{"compound": "NiCoSi2", "space_group": "P2_1", "system": "biaxial ε_∥ = +1.2%, (010) plane", "method": "r2SCAN meta-GGA", "lattice parameter a [Å]": 4.464, "b-axis length [Å]": 4.371, "c lattice constant [Å]": 4.473, "theoretical density [g/cm^3]": 6.615, "mean NN distance [Å]": 2.317, "shortest Ni nearest-neighbour distance [Å]": 2.336}